Simulation summary

Q: What does r²SCAN give for an O vacancy near the interface of amorphous HfO2 on amorphous Al2O3 (4.1 Å into the amorphous HfO2 from interface 2, at a site bonded to 3 Hf) (remark: one site in one model; the glass itself may hold the carrier; the same calculation in HSE06 missed its lab check)?
A: The E_t − E_v (+1/0), a-HfO2 is 4.07 eV.

Q: What does r²SCAN+rVV10 give for (2,4-dimethylpentadienyl)(ethylcyclopentadienyl)ruthenium adsorbed on a full inhibitor layer of (dimethylamino)trimethylsilane (bound by SiMe3(NMe2) + H* → SiC3H9* + C2H7N; 2.8 per nm²) on amorphous SiO2 with 4.1 OH per nm² (1.45 nm² cell) (remark: one patch of a glass that a learned potential made; the slab has a lower form)?
A: The shortest C–H distance between the molecule and an inhibitor (C in the molecule, H in the inhibitor) is 2.58 angstrom, the precursor Ru height relative to the top of the undisturbed layer (highest heavy atom) is 1.8 angstrom and the adsorbate net charge from Bader analysis is 0.01 e.

Q: What does r²SCAN give for an O atom (bonded to 2 Ga and 1 Zn; 2.97 Å from the defect) at an O vacancy holding one H (charge +1; as H on metal; the missing O was bonded to 1 Ga and 2 Zn; nearest metals Ga at 1.9 Å, Zn at 2.0 Å, Zn at 2.6 Å, Zn at 2.8 Å and Zn at 2.9 Å) in amorphous gallium zinc oxide with an atomic Ga:Zn ratio of 1:5 (remark: such values missed their lab check; a learned potential made the glass; includes a lasting rearrangement of the glass)?
A: The C_Q (e²qQ/h) of ¹⁷O is 4.89 MHz and the η (EFG) is 0.52.

Task: estimate the vdW-DF2 result for H2O adsorbed on bare ZrN(100) (coverage 0.73 per nm², intact) (remark: the same calculation in r2SCAN+rVV10 missed its lab check).
Answer: binding energy to the surface (negative if bound) -0.70 eV

Q: What does ωB97M-V//ωB97X-D3(BJ) give for the gas-phase dissociative ionization e⁻ + SnMe2F → SnMeF + CH3⁺ + 2 e⁻ (remark: not checked against measurements)?
A: The thermodynamic energy threshold E_thr at 0 K is 11.05 eV.

Q: What does CCSD(T)//ωB97X-D3(BJ) give for the gas-phase DI process e⁻ + Se(SH)2 → 2e⁻ + Se(SH)⁺ + SH (remark: not checked against measurements; a ground state's spin is unsure)?
A: The thermodynamic energy threshold E_thr at 0 K is 11.23 eV.

Q: What does HISS + transition-state theory with a kT/h prefactor give for a Si dangling bond (three O back bonds) near the interface of SiO2 with the polar faces of 4H-SiC (4.6 Å into the amorphous SiO2 from interface 1, the Si face, (0001), of 4H-SiC against SiO2, total charge 0, reaction: Si-H + NH3 → Si-NH2 + H2) (remark: one path at one site in one model; an end point may not be fully relaxed; more than one step, with one saddle converged; not checked against measurements)?
A: The log10(k_rev/s⁻¹) with zero-point energy correction at 125 °C is -20.3 and the log10(k_rev/s⁻¹) with zero-point energy correction at 400 °C is -6.5.

Q: What does r²SCAN give for a Zn atom (bonded to 4 O; 2.63 Å from the defect) at interstitial H (charge -1; as H on metal; nearest metals Zn at 1.6 Å, Zn at 1.9 Å, Zn at 2.6 Å, Zn at 2.8 Å and Zn at 2.9 Å) in amorphous multicomponent oxide with In, Ga and Zn cations in a mole ratio of 1:1:4 (remark: such values missed their lab check; a learned potential made the glass; usually not the lowest form at this charge; includes a lasting rearrangement of the glass; the sign means little, as η is near 1)?
A: The ⁶⁷Zn quadrupolar coupling constant C_Q is 19.6 MHz and the η (EFG) is 0.93.

Task: estimate the HSE06 result for the zirconium self-interstitial in monoclinic zirconium(IV) oxide (charge -1, spin 1/2, about C1 symmetry, nucleus: O with 5 Zr at 2.12 to 2.34 Å, 4.71 Å from the atom with the most spin).
Answer: ¹⁷O Fermi contact term -14.5 MHz, ¹⁷O axial hyperfine parameter b with A∥ = a + 2b -1.32 MHz, ¹⁷O quadrupole coupling constant 1.46 MHz, quadrupole asymmetry parameter 0.55, Voronoi atomic spin population ρ 0.005 electrons and N_s↑ − N_s↓ in the atom's PAW sphere 0.002 electrons

Task: estimate the ωB97M-V//ωB97X-D3(BJ) result for O atom loss from gas-phase IrO2I⁻ to give IrOI⁻ (remark: not checked against measurements; unsure, as CCSD(T) disagrees; a ground state's spin is unsure).
Answer: dissociation energy D_0 4.86 eV

Q: What does RPBE ΔSCF on r²SCAN+rVV10 geometries give for a C atom (bonded to 3 H and N; one of 2 alike) of intact adsorbed HNMe2 on pristine rhodium (111) substrate (areal coverage of 1.01 per square nanometer) (remark: its lab check passed, but had no case like this)?
A: The binding energy E_b of the carbon 1s level with respect to the Fermi energy after calibration to one experimental line is 285.54 eV.

Q: What does PBEsol give for P replacing Si at the coincidence heterointerface of the tetragonal polymorph of MoSi2, (110) face, and the Ti-terminated (111) face of TiN (solute coverage 1 atom per 0.71 nm², 4:9 coincidence cell, 0.1° rotation, TiN strained 0.9% and 0.6%) (remark: the same calculation in r2SCAN missed its lab check; an idealized interface, with no sites tried inside the TiN; the conductor would break within itself first)?
A: The Rice-Wang embrittlement energy per solute atom, signed negative for embrittlers and positive for cohesion enhancers, solute ending up on the TiN fracture surface is -0.19 eV.

Q: What does PBE0-D3(BJ)//ωB97X-D3(BJ) give for gaseous As(iPr)Cl2 (name: dichloro(isopropyl)arsine)?
A: The vertical ionization potential is 9.32 eV.

Q: What does r²SCAN+rVV10 with HSE06 band edges give for Cu on Al's site in In3AlAs4 [P-43m] (an ordered alloy, with the pure elements as reservoirs) (remark: not checked against measurements)?
A: The midgap formation energy is 2.41 eV and the most stable charge state with the Fermi level at midgap is -1 e.

Task: estimate the r²SCAN ΔSCF result for a Ga atom (neighbours O at 1.78, 1.81, 1.86 and 2.00 Å; nearest metal Ga at 2.76 Å; 3.74 Å from the defect) at an O vacancy (charge +2; the missing O was bonded to 2 In, 1 Ga and 1 Zn; nearest metals Zn at 2.0 Å, In at 2.4 Å, Ga at 2.6 Å, In at 2.8 Å and Zn at 3.2 Å) in a-InGaZnO4 (cooling rate 3 K/ps) (remark: not checked against measurements; a learned potential made the glass; without the cell's charged background, about 0.2 eV higher per unit of positive charge).
Answer: E_B(Ga 2p) − ⟨E_B(Ga 2p, defect-free film)⟩ 0.36 eV

Q: What does PBE0-D3(BJ)/SMD//B3LYP-D4 give for Ga–N bond cleavage in Ga(OH)2(H2O)-NHGa(OH)2(H2O) (a cluster model of GaN) by Cl⁻ in aqueous solution (with 3 extra explicit water molecules and 1 M etchant, route where the new group first attaches to the metal) (remark: this method missed its lab check; in ωB97M-V/SMD it lies below a neighboring minimum, so is no barrier from that side; includes the metal's uptake of water; the metal may hold too few waters; forms with a further bridge, which can be much lower, were left out)?
A: The ΔG at 25 °C from the separated reactants to the first transition state (Ga–Cl bond formation with hydrogen transfer) is -3.5 kJ mol⁻¹.

Task: estimate the CCSD(T)//ωB97X-D3(BJ) result for the gas-phase dissociative electron attachment e⁻ + GeMe2F2 → GeMeF2 + CH3⁻ (remark: not checked against measurements).
Answer: thermodynamic energy threshold E_thr at 0 K 3.53 eV

Task: estimate the r²SCAN-D4/SMD//B3LYP-D4 result for Si nitride Si-N bond cleavage by HF2⁻ (SiH(OH)2-NHSiH3 cluster, aqueous phase) (explicit solvation by 3 further H2O, 1 mol dm⁻³ etchant, associative mechanism as an alternative to the lowest route found) (remark: this method missed its lab check; ωB97M-V's Si-N barriers are far below those from measured etch rates).
Answer: effective activation Gibbs energy at 25 °C (maximum rise above the lowest preceding minimum, reactants included) 55.5 kJ mol⁻¹

Q: What does PBEsol on HSE06 geometries give for gallium on the nitrogen site in hexagonal gallium mononitride (charge +3, spin 1/2, about Cs symmetry, nucleus: Ga with 4 N at 1.92 to 1.96 Å, 4.63 Å from the atom with the most spin, mean of 2 alike) (remark: this charge is never the stable one; the sign means little, as η is near 1)?
A: The ⁶⁹Ga quadrupole coupling constant is 12.1 MHz.

Q: What does LAK on r²SCAN geometries give for 3C-SiC (space group F-43m) with 0.926% of the Si atoms replaced by B (4.5×10²⁰ cm⁻³) (neutral dopants on a regular lattice, r2SCAN cell of the dopant-free crystal, SOC off) (remark: the same calculation in HSE06 missed its lab check)?
A: The optical mass m_opt of the pristine host in the rigid-band approximation (RBA) at equivalent hole doping is 0.686 m₀ and the unscreened Drude plasma frequency of the pure host with equivalent rigid-band hole doping is 0.949 eV.

Q: What does ωB97X-D3(BJ) give for the vapor-phase ligand metathesis of MoO2Br2 with Si2H6 giving MoH(O)2Br and SiH3SiH2Br?
A: The d(Mo-Br) for the reacting bond of reactant 1 is 2.38 angstrom, the MBO of the reacting Mo–Br bond in reactant 1 is 1.03, the Hirshfeld charge of Mo in the first reactant is 0.83 e, the d(Si–H) of the reacting bond in the second reactant is 1.49 angstrom, the Mayer bond index for the Si-H bond that reacts in the second reactant is 0.95 and the partial atomic charge (Hirshfeld) on the reacting silicon of the second reactant is 0.2 e.

Q: What does HSE06 give for As substituting for Si at the Σ7 (321)[-111] symmetric tilt grain boundary in diamond-cubic Si (in charge state 0, with 1.66 nm² of boundary area per solute atom) (remark: not checked against measurements)?
A: The energy change on moving the solute from a substitutional site in bulk Si to the most stable segregation site is -0.50 eV.

Task: estimate the r²SCAN+rVV10//rev-vdW-DF2 result for CH3NC(CH3)NCH2 adsorbed on Al-terminated theta-CuAl2(001) (remark: the same calculation in rev-vdW-DF2 missed its lab check on binding energies).
Answer: ΔG of adsorption at 200 °C and a pressure of 10 Pa, harmonic adsorbate model -2.31 eV, ΔG of adsorption at 300 °C and a pressure of 10 Pa, harmonic adsorbate model -2.00 eV and ΔG of adsorption at 400 °C and a pressure of 10 Pa, harmonic adsorbate model -1.70 eV

Task: estimate the ωB97X-D3(BJ) result for the pre-reactive complex for gas-phase ligand exchange between RhCl(CO)2 and SiH(CH3)3 to form RhH(CO)2 and SiCl(CH3)3 (spin multiplicity 1).
Answer: Si-Cl bond distance (bond that forms during the reaction) 3.38 angstrom and Mayer bond index of the Si-Cl bond that the reaction creates 0.04